KTi2As2O (P4/mmm) by r2SCAN (remark: the magnetic order is undecided) -> magnetic moment per atom 0.1 Bohr magnetons per atom
CdCl2-type NiI2 (R-3m) by r2SCAN -> magnetic moment per atom 0.0 Bohr magnetons per atom
Sc2TeS2 (R-3m) by r2SCAN -> magnetic moment per atom 0.0 Bohr magnetons per atom
N8Re2Zn5 (I-4m2) by HSE06 -> magnetic moment per atom 0.0 Bohr magnetons per atom